Simulation summary

[rVV10] Zr2SiAsTe2 (space group P-4m2), +2.25% biaxial strain in (001), no Poisson relaxation: density of states within about 0.2 eV of the Fermi level = 0.261 states/eV per atom, energy relative to the unstrained cell = 13.02 meV/atom, mean in-plane stress, positive in tension = 3.688 GPa
[r2SCAN] SrSc2O4 (space group Ama2) (remark: without LO-TO splitting): top optical phonon = 736 cm⁻¹